AlAuBa2 (P21/m, #11), (1 0 0) face; r²SCAN; surface formation energy 0.37 J m-2
NiS2 (Fd-3m, #227), (1 0 0) face, no spin; r²SCAN+rVV10; surface formation energy 0.64 J m-2
antiperovskite La3InN (Pm-3m), (100) surface; GGA-PBE; surface formation energy 0.80 J m-2
In5Lu4Ba (P4/mmm, #123), (0 0 1) face, another cut; GGA-PBE; surface formation energy 0.71 J m-2
NiAcGe2 (Pmmn, #59), (1 1 0) face, no spin; r²SCAN; surface formation energy 1.08 J m-2
ZrGeTe (Cmcm, #63), (0 1 0) face; GGA-PBE; surface formation energy 0.01 J m-2
UN (Fm-3m), (100) surface; GGA-PBE; surface formation energy 1.75 J m-2
Au5Ga (P63/mcm), (10-12) surface; r²SCAN; surface formation energy 0.77 J m-2
Pt3K (Pm-3m, #221), (1 1 0) face; r²SCAN+rVV10; surface formation energy 0.48 J m-2
Tl2AlSe2Br (Cccm), (100) surface; r²SCAN+rVV10; surface formation energy 0.33 J m-2
CdRh2Ge (P4/mmm, #123), (1 0 3) face; r²SCAN; surface formation energy 1.35 J m-2
SnBa (Cmcm, #63), (0 1 0) face; GGA-PBE; surface formation energy 0.25 J m-2